Task: estimate the DFT-r2SCAN result for orthorhombic BiGaO3 in No. 54 (-2.4% [001] uniaxial strain).
Answer: calculated smallest direct gap 2.509 eV